First-principles data

At the VASP (PBEsol with hybrid band edges) level, SnSe doped to 10^18 cm⁻³ with sodium, grown at 550 °C in 10^−2 bar of hydrogen with the anion chemical potential a fraction 1 of the way from the anion-poor to the anion-rich limit, and subsequently annealed at 250 °C shows a log10 of the hole concentration in cm⁻³ of 19.22, a log10 of the compensating charge density in cm⁻³ of 14.6 and a supersaturation in energy terms of -0.530 eV.